| Formula | System | Functional | Remark | Result |
|---|---|---|---|---|
| elementary step SiH4* → SiH3* + H* on the Si-terminated (111) surface of NiSi2 at a preadsorbed Si coverage of 15.6 nm⁻² | slab area 1.15 × 10⁻¹⁴ cm² per cell | rev-vdW-DF2 | this method missed its lab check on clean surfaces' barriers | energy barrier for the surface reaction from the adsorbed initial state 0.83 eV; transition-state level on the energy profile, with the gas-phase reactant as zero 0.65 eV; ΔEa,app (covered − clean), with gas-phase reference states 0.04 eV |
| reaction Pt(CH3)3(Cp)* → Pt(CH3)2(Cp)* + CH3* on Si-terminated PtSi(011) (axes b < a < c) precovered with 5.7 I per nm² | slab area 1.58 × 10⁻¹⁴ cm² per cell | rev-vdW-DF2 | this method missed its lab check on clean surfaces' barriers; the surface itself rearranges | energy barrier for the surface reaction from the adsorbed initial state 1.11 eV; transition-state level on the energy profile, with the gas-phase reactant as zero 0.68 eV |
| RhCl(CO)2(ads) → RhCl(CO)(ads) + CO(ads) on Zn-covered Rh(111), initial Zn coverage 15.9 atoms nm⁻² | slab area 1.01 × 10⁻¹⁴ cm² per cell | r2SCAN+rVV10//rev-vdW-DF2 | the same calculation in rev-vdW-DF2 missed its lab check on clean surfaces' barriers; it may split as it lands; the slab's lower magnetic state isn't used | energy barrier for the surface reaction from the adsorbed initial state 0.88 eV |
| the reaction Sc(N(CH3)2)3* → Sc(CH3NCH2)(N(CH3)2)2* + H* on Al/Sc-terminated Al3Sc(111) precovered with 15.3 Al per nm² | 2.03 nm² cell | r2SCAN+rVV10//rev-vdW-DF2 | the same calculation in rev-vdW-DF2 missed its lab check on clean surfaces' barriers; the surface itself rearranges; an adsorbed state may be short-lived; the barrier may be far too high, as the path may not begin at the reactant's lowest pose; only an estimate, as no saddle converged | energy barrier for the surface reaction from the adsorbed initial state 1.38 eV |
| reaction Ni(dmap)2* → Ni(CH3N(CH3)CH2C(CH3)O)(dmap)* + H* on Al/Ni-terminated NiAl(110) precovered with 4.9 C2H5 per nm² | 1.64 nm² cell, dmap: 1-dimethylamino-2-propoxide | rev-vdW-DF2 | this method missed its lab check on clean surfaces' barriers; the barrier may be too high, as the path starts above the reactants' lowest state | energy barrier for the surface reaction from the adsorbed initial state 1.20 eV; transition-state level on the energy profile, with the gas-phase reactant as zero 0.41 eV |
| reaction Ir(CH2CHCHCH2)(Cp)* → Ir(CH2CHCCH2)(Cp)* + H* on Ir(211) precovered with 5.5 H per nm² | slab area 1.82 × 10⁻¹⁴ cm² per cell | rev-vdW-DF2 | this method missed its lab check on clean surfaces' barriers | energy barrier for the surface reaction from the adsorbed initial state 0.84 eV; transition-state level on the energy profile, with the gas-phase reactant as zero -2.48 eV |
| the reaction CH3CH(CH3)NCH2* → CH3CH(CH3)NCH* + H* on Ni/Si-terminated NiSi(010) (axes b < a < c) | - | optB88-vdW//rev-vdW-DF2 | the same calculation in rev-vdW-DF2 missed its lab check | energy barrier for the surface reaction from the adsorbed initial state 1.06 eV; transition-state level on the energy profile, with the gas-phase reactant as zero -1.47 eV |
| the reaction SiH2I2* → SiHI2* + H* on Si-terminated tetragonal WSi2(112) precovered with 14.5 F per nm² | 1.24 nm² cell | rev-vdW-DF2 | this method missed its lab check on clean surfaces' barriers; the surface itself rearranges; the layer rearranges into a lower form than its reference; the layer has a lower arrangement that the search missed; counts from the reactant's rearranged layer; may include a further rebuilding of the surface; only an estimate, as no saddle converged | energy barrier for the surface reaction from the adsorbed initial state 1.58 eV |
| dissociation of adsorbed HI into adsorbed H and I on Ru(0001) with 6.9 preadsorbed CH3 per nm² | slab area 1.02 × 10⁻¹⁴ cm² per cell | r2SCAN+rVV10//rev-vdW-DF2 | the same calculation in rev-vdW-DF2 missed its lab check on clean surfaces' barriers; the saddle has no imaginary mode on a rigid slab; the saddle is mainly another motion than the bond's breaking | energy barrier for the surface reaction from the adsorbed initial state 0.21 eV; transition-state energy relative to the separately adsorbed products 2.53 eV |
| SiCl2I* dissociation into SiClI* + Cl* on ScSi(010) (Sc/Si termination, c < a < b setting) | - | r2SCAN+rVV10//rev-vdW-DF2 | the same calculation in rev-vdW-DF2 missed its lab check | energy barrier for the surface reaction from the adsorbed initial state 0.15 eV |
| elementary step RuF5* → RuF4* + F* on the Al-terminated (100) surface of RuAl at a preadsorbed Al coverage of 14.9 nm⁻² | slab area 1.07 × 10⁻¹⁴ cm² per cell | optB88-vdW//rev-vdW-DF2 | the same calculation in rev-vdW-DF2 missed its lab check on clean surfaces' barriers; the surface itself rearranges; it may split as it lands; the layer is metastable; further bonds break past the saddle | energy barrier for the surface reaction from the adsorbed initial state 0.00 eV |
| reaction Mo(C2H5)Cp2Cl* → Mo(C2H4)Cp2Cl* + H* on Mo(110) | - | RPBE//rev-vdW-DF2 | an adsorbate's ring lies on the surface, and has nearly left its metal; the barrier may be far too high, as the path may not begin at the reactant's lowest pose | energy barrier for the surface reaction from the adsorbed initial state 0.62 eV |